Computed values

## titanium telluride Ti₅Te₄ [I4/m, no. 87], Co_Ti (12-fold site), 20% Co doping
DFT (PBEsol) results
DOS near E_F (about ±0.4 eV): 0.787 states/eV per atom
spin polarisation of the electronic states near the Fermi level: -13.36 %
total magnetization of the cell: 0.945 Bohr magnetons
largest on-site spin moment: 1.064 Bohr magnetons

## Cu3V2O8 [P21/c], Ru substituting for V, 1 in 4
DFT (PBEsol) results
remark: not the ground state; doubtful: the moment doesn't fit the electron count, so bands are partly filled on this k-mesh
DOS near E_F (about ±0.4 eV): 0.352 states/eV per atom
spin polarisation of the electronic states near the Fermi level: -4.94 %
total magnetization of the cell: 0.777 Bohr magnetons
largest on-site spin moment: 0.464 Bohr magnetons